Computed values

## (100)-oriented O'3-NiNaO$_2$ surface [C2/m, no. 12], 5.0 Å slab
DFT (r2SCAN) results
mean distance to the nearest neighbour: 1.923 Å
distance between the film's outermost nuclei: 4.851 Å
shortest distance between two atoms: 1.814 Å

## (110)-oriented ordered Ta$_{0.5}$Nb$_{0.5}$ surface [Pm$\bar{3}$m, no. 221], 9.3 Å slab
DFT-PBEsol results
mean distance to the nearest neighbour: 2.748 Å
distance between the film's outermost nuclei: 6.794 Å
shortest distance between two atoms: 2.728 Å

## (11$\bar{2}$0)-oriented ordered PbS$_{0.75}$Se$_{0.25}$ surface [R$\bar{3}$m, no. 166], 6.4 Å slab
DFT-PBE results
mean distance to the nearest neighbour: 2.769 Å
distance between the film's outermost nuclei: 4.255 Å
shortest distance between two atoms: 2.678 Å

## (10$\bar{1}$0)-oriented wurtzite GaAs surface [P6$_3$mc, no. 186], 3.5 Å slab
DFT-PBEsol results
mean distance to the nearest neighbour: 2.424 Å
distance between the film's outermost nuclei: 1.837 Å
shortest distance between two atoms: 2.424 Å

## (010)-oriented HfSiO$_4$ surface [Cmmm, no. 65], 16.4 Å slab
DFT (r2SCAN) results
mean distance to the nearest neighbour: 1.842 Å
distance between the film's outermost nuclei: 15.45 Å
shortest distance between two atoms: 1.737 Å

## (100)-oriented NiPtSi$_2$ surface [Pmn2$_1$, no. 31], 7.0 Å slab
DFT-PBEsol results
mean distance to the nearest neighbour: 2.303 Å
distance between the film's outermost nuclei: 5.262 Å
shortest distance between two atoms: 2.229 Å

## HfTa4C5 [C2/m], (100) surface, 13.7 Å film
DFT-PBEsol results
mean distance to the nearest neighbour: 2.135 Å
distance between the film's outermost nuclei: 12.52 Å
shortest distance between two atoms: 2.004 Å

## (001)-oriented MoW$_2$Si$_6$ surface [C222, no. 21], 13.2 Å slab
DFT-PBEsol results
mean distance to the nearest neighbour: 2.501 Å
distance between the film's outermost nuclei: 11.09 Å
shortest distance between two atoms: 2.431 Å

## CoNiSi4 [R-3m], (11-20) surface, 9.4 Å film
DFT-PBEsol results
mean distance to the nearest neighbour: 2.289 Å
distance between the film's outermost nuclei: 7.626 Å
shortest distance between two atoms: 2.261 Å

## ordered Zr$_{0.5}$Ti$_{0.5}$Te$_2$ [P2/m, no. 10], sheet, number of layers: 1
PBE+D3(BJ) results
mean distance to the nearest neighbour: 2.803 Å
height between the outermost atoms: 3.645 Å
lattice constant a: 3.777 Å
lattice constant b: 6.606 Å

## BiP [R3m], (11-20) surface, 8.1 Å film
DFT-PBEsol results
mean distance to the nearest neighbour: 2.685 Å
distance between the film's outermost nuclei: 6.304 Å
shortest distance between two atoms: 2.683 Å

## (11$\bar{2}$0)-oriented WP surface [P$\bar{6}$m2, no. 187], 8.0 Å slab
DFT-PBEsol results
mean distance to the nearest neighbour: 2.416 Å
distance between the film's outermost nuclei: 6.818 Å
shortest distance between two atoms: 2.377 Å

## wurtzite GaSb [P63mc], (10-10) surface, 3.8 Å film
DFT (r2SCAN) results
mean distance to the nearest neighbour: 2.620 Å
distance between the film's outermost nuclei: 2.000 Å
shortest distance between two atoms: 2.620 Å

## V2CB [P4/mmm], (110) surface, 6.3 Å film
DFT-PBE results
mean distance to the nearest neighbour: 2.056 Å
distance between the film's outermost nuclei: 4.475 Å
shortest distance between two atoms: 1.961 Å

## InGaAsSb [P3m1], (11-20) surface, 4.3 Å film
DFT-PBEsol results
mean distance to the nearest neighbour: 2.516 Å
distance between the film's outermost nuclei: 3.149 Å
shortest distance between two atoms: 2.420 Å

## LiFe2ZnAs2 [Pmma], (110) surface, 3.8 Å film
DFT-PBEsol results
remark: doubtful
mean distance to the nearest neighbour: 2.402 Å
distance between the film's outermost nuclei: 3.411 Å
shortest distance between two atoms: 2.278 Å

## RuMo [R-3m], (11-20) surface, 6.9 Å film
DFT-PBE results
mean distance to the nearest neighbour: 2.617 Å
distance between the film's outermost nuclei: 5.252 Å
shortest distance between two atoms: 2.569 Å

## (001)-oriented PdTe$_2$ surface [Pa$\bar{3}$, no. 205], 6.6 Å slab
DFT-PBE results
mean distance to the nearest neighbour: 2.718 Å
distance between the film's outermost nuclei: 5.173 Å
shortest distance between two atoms: 2.716 Å

## MgYRu [Cmcm], (010) surface, 13.6 Å film
DFT-PBEsol results
mean distance to the nearest neighbour: 2.755 Å
distance between the film's outermost nuclei: 12.36 Å
shortest distance between two atoms: 2.502 Å

## (010)-oriented CoMoTi surface [Ima2, no. 46], 8.8 Å slab
DFT-PBEsol results
mean distance to the nearest neighbour: 2.434 Å
distance between the film's outermost nuclei: 7.421 Å
shortest distance between two atoms: 2.346 Å

## (11$\bar{2}$0)-oriented α-Bi surface, 11.5 Å slab
DFT-PBE results
mean distance to the nearest neighbour: 3.003 Å
distance between the film's outermost nuclei: 8.802 Å
shortest distance between two atoms: 2.913 Å

## (10$\bar{1}$0)-oriented PdFe surface [R$\bar{3}$m, no. 166], 6.3 Å slab
DFT-PBE results
mean distance to the nearest neighbour: 2.528 Å
distance between the film's outermost nuclei: 5.099 Å
shortest distance between two atoms: 2.402 Å

## (001)-oriented Nb$_5$Se$_2$S$_2$ surface [C2/m, no. 12], 6.9 Å slab
DFT-PBEsol results
mean distance to the nearest neighbour: 2.535 Å
distance between the film's outermost nuclei: 4.849 Å
shortest distance between two atoms: 2.462 Å

## (100)-oriented Al$_2$InSb$_3$ surface [Imm2, no. 44], 4.4 Å slab
DFT (r2SCAN) results
mean distance to the nearest neighbour: 2.653 Å
distance between the film's outermost nuclei: 2.814 Å
shortest distance between two atoms: 2.618 Å

## (11$\bar{2}$0)-oriented CdPbTe$_2$ surface [R$\bar{3}$m, no. 166], 4.4 Å slab
DFT-PBEsol results
mean distance to the nearest neighbour: 2.834 Å
distance between the film's outermost nuclei: 2.465 Å
shortest distance between two atoms: 2.788 Å

## (001)-oriented NbPS surface [Immm, no. 71], 18.0 Å slab
DFT-PBE results
mean distance to the nearest neighbour: 2.468 Å
distance between the film's outermost nuclei: 16.75 Å
shortest distance between two atoms: 2.259 Å

## CuGaTe2 [R-3m], (11-20) surface, 6.1 Å film
DFT-PBE results
mean distance to the nearest neighbour: 2.671 Å
distance between the film's outermost nuclei: 4.367 Å
shortest distance between two atoms: 2.608 Å

## Hf6C5 [C2/m], (110) surface, 14.1 Å film
DFT-PBE results
mean distance to the nearest neighbour: 2.204 Å
distance between the film's outermost nuclei: 13.06 Å
shortest distance between two atoms: 2.102 Å

## beta-brass (CuZn) [Pm-3m], (110) surface, 18.8 Å film
DFT-PBE results
mean distance to the nearest neighbour: 2.555 Å
distance between the film's outermost nuclei: 17.01 Å
shortest distance between two atoms: 2.529 Å

## (100)-oriented ordered InSb$_{0.5}$As$_{0.5}$ surface [P$\bar{4}$m2, no. 115], 6.8 Å slab
DFT-PBE results
mean distance to the nearest neighbour: 2.757 Å
distance between the film's outermost nuclei: 5.247 Å
shortest distance between two atoms: 2.688 Å

## NbSTe [R3m, no. 160], sheet, 4-layer
PBE+D3(BJ) results
mean distance to the nearest neighbour: 2.572 Å
height between the outermost atoms: 22.48 Å
mean spacing of the layers: 6.364 Å

## (110)-oriented B2 RuTi surface [Pm$\bar{3}$m, no. 221], 13.1 Å slab
DFT-PBE results
mean distance to the nearest neighbour: 2.616 Å
distance between the film's outermost nuclei: 10.91 Å
shortest distance between two atoms: 2.523 Å